{"formula": "(010)-oriented Ga4InAlP4As2 surface", "sg": "Cm", "case": "17.8 Å film", "xc": "DFT (PBE)", "remark": "doubtful: it includes the strain energy of another functional's geometry", "surface energy [J m-2]": 0.73}
{"formula": "(110)-oriented B1 barium telluride surface", "case": "14.7 Å film", "xc": "DFT (PBEsol)", "surface energy [J m-2]": 0.56}